DFT results

triclinic (POCl3)(PO2Cl3) in #1 was studied in r²SCAN+D4, where its net magnetic moment μ equals 0.00 μB/atom.